{"formula": "SnGe2SeTe2", "sg": "Cm", "case": "Au substituting for Ge (site 1 of 2), 1 out of 8", "xc": "DFT-PBE", "remark": "doubtful: it includes the strain energy of another functional's geometry", "substitution energy [eV]": 0.53}
{"formula": "ordered Sc0.5In0.5N", "sg": "P4/mmm", "case": "O substituting for N (next to 2 In and 4 Sc), 1 out of 16", "xc": "MACE-MPA-0 (machine-learned potential)", "substitution energy [eV]": -3.16}
{"formula": "B3 AlP", "case": "Ga substituting for Al, 1 out of 16", "xc": "DFT (LDA)", "remark": "doubtful: it includes the strain energy of another functional's geometry", "substitution energy [eV]": 0.44}
{"formula": "TiSnBa2O6", "sg": "Fm-3m", "case": "Sc substituting for Sn, 1 out of 4", "xc": "DFT (LDA)", "remark": "doubtful: it includes the strain energy of another functional's geometry", "substitution energy [eV]": -3.77}